DFT results

Formula  Case  Method  Remark  ETS(covered) − ETS(clean), both relative to the gas phase [eV]
SiH₃CH₃* dissociation into SiH₂CH₃* and H* on Si-terminated Mo₃Si(110) with 17.7 preadsorbed F atoms per nm²  1.35 nm² of surface per periodic cell  optB88-vdW//rev-vdW-DF2  the same calculation in rev-vdW-DF2 missed its lab check on clean surfaces' barriers; the surface itself rearranges; the layer rearranges into a higher form than its reference, and a lower one may exist; it binds differently on the clean surface  3.18
reaction SiH3N(CH3)2* → N(CH3)2* + SiH3* on Si-terminated PtSi(011) (axes b < a < c) precovered with 3.8 PF3 per nm²  1.58 nm² of surface per periodic cell  RPBE//rev-vdW-DF2  the barrier may be far too high, as the path may not begin at the reactant's lowest pose; counts from the reactant's rearranged layer; the top may be too high, as its layer is in a higher form than the reactant's  1.03
reaction Ir(MeCp)(cod)* → Ir(cyclo[C(CH2)CHCHCHCH])(cod)* + H* on Ir(111) precovered with 5.6 NH per nm²  1.61 nm² cell, cod: 1,5-cyclooctadiene  rev-vdW-DF2  this method missed its lab check on clean surfaces' barriers; the layer has a lower arrangement that the search missed; the barrier may be too high, as the path starts above the reactants' lowest state; the search may have missed a lower arrangement of the layer; it binds differently on the clean surface  0.87
SiH₂I₂* dissociation into SiH₂I* and I* on Si-terminated NbSi₂(101̄2) with 16.3 preadsorbed F atoms per nm²  1.53 nm² of surface per periodic cell  optB88-vdW//rev-vdW-DF2  the same calculation in rev-vdW-DF2 missed its lab check on clean surfaces' barriers; the layer has a lower arrangement that the search missed; the surface itself rearranges; the layer rearranges into a higher form than its reference, and a lower one may exist; may include a further rebuilding of the surface; only an estimate, as no saddle converged; it binds differently on the clean surface  3.27
reaction IrCl(CO)3* → Ir(CO)3* + Cl* on Si-terminated IrSi(011) (axes b < a < c) precovered with 3.8 N(CH3)2 per nm²  1.57 nm² of surface per periodic cell  RPBE//rev-vdW-DF2  it binds differently on the clean surface  1.56
SiH₂I₂* → SiHI₂* + H* step on Si-terminated TaSi₂(101̄2) at a CH₃O precoverage of 7.9 nm⁻²  1.53 nm² of surface per periodic cell  rev-vdW-DF2  this method missed its lab check on clean surfaces' barriers; the layer has a lower arrangement that the search missed; the surface itself rearranges; counts from the reactant's rearranged layer; the top may be too high, as its layer is in a higher form than the reactant's; the search may have missed a lower arrangement of the layer; may include a further rebuilding of the surface; it binds differently on the clean surface; the clean surface's value is doubtful  2.23
reaction Ni(dmap)2* → Ni(CH3N(CH3)CHCH(CH3)O)(dmap)* + H* on Ni/Si-terminated NiSi(111) precovered with 3.9 CH3 per nm²  1.54 nm² cell, dmap: 1-dimethylamino-2-propoxide  rev-vdW-DF2  this method missed its lab check on clean surfaces' barriers; the layer rearranges into a higher form than its reference, and a lower one may exist; the clean surface was searched harder than the layer  2.06
reaction Rh(EtCp)(cod)* → Rh(EtCp)* + cod* on Rh(211) precovered with 11.2 H per nm²  1.78 nm² cell, cod: 1,5-cyclooctadiene  optB88-vdW//rev-vdW-DF2  the same calculation in rev-vdW-DF2 missed its lab check on clean surfaces' barriers; the barrier may be too high, as the path starts above the reactants' lowest state; a lower path, on which other bonds change too, may exist; the clean surface was searched harder than the layer; DFT didn't follow the whole path; the clean surface's value is doubtful; it binds differently on the clean surface  2.07
the reaction MoCp(CO)2(NO)* → MoCp(CO)2* + NO* on Mo(321) precovered with 10.8 O per nm²  1.67 nm² cell  optB88-vdW//rev-vdW-DF2  the same calculation in rev-vdW-DF2 missed its lab check on clean surfaces' barriers; the clean surface's value is doubtful  3.24
splitting of surface-bound AlH(CH₃)₂ into surface-bound Al(CH₃)₂ and H on the Al/Ir-terminated (110) face of IrAl already carrying 7.8 CH₃ adsorbates per square nanometer  1.02 nm² of surface per periodic cell  r²SCAN+rVV10//rev-vdW-DF2  the same calculation in rev-vdW-DF2 missed its lab check on clean surfaces' barriers; the surface itself rearranges; the layer rearranges into a higher form than its reference, and a lower one may exist; the clean surface was searched harder than the layer; it binds differently on the clean surface; the clean surface's value is doubtful  2.68
reaction C2H5* → C2H4* + H* on Al-terminated Al3Ta(110) precovered with 4.3 C2H5 per nm²  1.4 nm² of surface per periodic cell  r²SCAN+rVV10//rev-vdW-DF2  the same calculation in rev-vdW-DF2 missed its lab check on clean surfaces' barriers; it binds differently on the clean surface  0.12
the reaction Ru(tmm)(CO)3* → Ru(tmm)(CO)2* + CO* on Ru(10-15) precovered with 2.4 tmm per nm²  1.69 nm² cell, tmm: trimethylenemethane  r²SCAN+rVV10//rev-vdW-DF2  the same calculation in rev-vdW-DF2 missed its lab check on clean surfaces' barriers; the clean surface's value is doubtful  1.42
the reaction H2* + I* → HI* + H* on Al-terminated Al3Ti(110) precovered with 6.4 I per nm²  1.4 nm² cell  RPBE//rev-vdW-DF2  the layer has a lower arrangement that the search missed; the surface itself rearranges; the clean surface was searched harder than the layer; a reactant or product has no intact minimum  0.83
reaction CO* → C* + O* on Al-terminated RuAl(100) precovered with 11.2 CO per nm²  1.07 nm² of surface per periodic cell  r²SCAN+rVV10//rev-vdW-DF2  the same calculation in rev-vdW-DF2 missed its lab check on clean surfaces' barriers; the surface itself rearranges; it binds differently on the clean surface  1.81
reaction Cu(dmap)2* → Cu(dmap)* + dmap* on Al-terminated θ-CuAl2(001) precovered with 1.1 dmap per nm²  1.83 nm² cell, dmap: 1-dimethylamino-2-propoxide  r²SCAN+rVV10//rev-vdW-DF2  the same calculation in rev-vdW-DF2 missed its lab check on clean surfaces' barriers; the surface itself rearranges; it binds differently on the clean surface; the clean surface's value is doubtful  0.77
decomposition of SiH₃N(CH₃)₂* to N(CH₃)₂* + SiH₃* on C54-structured TiSi₂(111) with Si termination and a precoverage of 13.2 F/nm²  1.36 nm² of surface per periodic cell  rev-vdW-DF2  this method missed its lab check on clean surfaces' barriers; the layer has a lower arrangement that the search missed; the barrier may be too high, as the path starts above the reactants' lowest state; the surface itself rearranges; counts from the reactant's rearranged layer; the top may be too high, as its layer is in a higher form than the reactant's; the search may have missed a lower arrangement of the layer; may include a further rebuilding of the surface; the layer is metastable; the clean surface's value is doubtful; it binds differently on the clean surface  0.77
the reaction SiH2I2* → SiH2I* + I* on Si-terminated tetragonal WSi2(112) precovered with 9.6 CO per nm²  1.24 nm² cell  r²SCAN+rVV10//rev-vdW-DF2  the same calculation in rev-vdW-DF2 missed its lab check on clean surfaces' barriers; the layer has a lower arrangement that the search missed; the barrier may be too high, as the path starts above the reactants' lowest state; the surface itself rearranges; counts from the reactant's rearranged layer; the top may be too high, as its layer is in a higher form than the reactant's; the search may have missed a lower arrangement of the layer; may include a further rebuilding of the surface; the layer is metastable; only an estimate, as no saddle converged; it binds differently on the clean surface  1.67
reaction RhCl(CO)2* → Rh(CO)2* + Cl* on Si-terminated MnP-type RhSi(011) (axes b < a < c) precovered with 7.6 Cl per nm²  1.58 nm² of surface per periodic cell  r²SCAN+rVV10//rev-vdW-DF2  the same calculation in rev-vdW-DF2 missed its lab check on clean surfaces' barriers; the layer rearranges into a higher form than its reference, and a lower one may exist  1.43
splitting of SiH₃CH₃* into CH₃* and SiH₃* on the silicon-terminated (111) face of CoSi₂ already carrying 5.4 adsorbed cobalt atoms per square nanometer  1.12 nm² of surface per periodic cell  RPBE//rev-vdW-DF2  only an estimate, as no saddle converged; it binds differently on the clean surface  -2.30
the reaction Si2Cl6* → 2 SiCl3* on Co/Si-terminated CoSi(100) precovered with 1.3 iPr-amd per nm²  1.56 nm² cell, iPr-amd: N,N'-diisopropylacetamidinate  RPBE//rev-vdW-DF2  only an estimate, as no saddle converged; the clean surface's cell may differ in width  1.98
reaction Ru(chd)(CO)3* → Ru(chd)(CO)2* + CO* on Ru/Si-terminated CsCl-type RuSi(110) precovered with 12.9 Si per nm²  1.7 nm² cell, chd: 1,3-cyclohexadiene  optB88-vdW//rev-vdW-DF2  the same calculation in rev-vdW-DF2 missed its lab check on clean surfaces' barriers; the clean surface was searched harder than the layer; it binds differently on the clean surface  1.62
Mo(CO)₆(ads) → Mo(CO)₅(ads) + CO(ads) on Si-terminated MoSi₂(112) (tetragonal phase) precovered with 19.4×10¹⁴ Mo atoms/cm²  1.65 nm² of surface per periodic cell  optB88-vdW//rev-vdW-DF2  the same calculation in rev-vdW-DF2 missed its lab check on clean surfaces' barriers; only an estimate, as no saddle converged; the clean surface's value is doubtful  -5.01
reaction Ni(CH2CHCH2)(Cp)* → Ni(Cp)* + CH2CHCH2* on Al/Ni-terminated NiAl(110) precovered with 22.4 Ni per nm²  0.94 nm² of surface per periodic cell  optB88-vdW//rev-vdW-DF2  the same calculation in rev-vdW-DF2 missed its lab check on clean surfaces' barriers; the surface itself rearranges; the layer rearranges into a higher form than its reference, and a lower one may exist; only an estimate, as no saddle converged; it binds differently on the clean surface; the clean surface's value is doubtful  -3.67
elementary step Al(CH₃)₂Cl* → Al(CH₃)Cl* + CH₃* on Al₃Sc(111) (Al/Sc termination) precovered with 7.7 Br per nm²  1.16 nm² of surface per periodic cell  RPBE//rev-vdW-DF2  it binds differently on the clean surface  3.13
the reaction SiCl4* → SiCl3* + Cl* on Si-terminated NiSi2(111) precovered with 15.6 Ni per nm²  1.15 nm² cell  optB88-vdW//rev-vdW-DF2  the same calculation in rev-vdW-DF2 missed its lab check on clean surfaces' barriers; DFT didn't follow the whole path; it binds differently on the clean surface  -0.71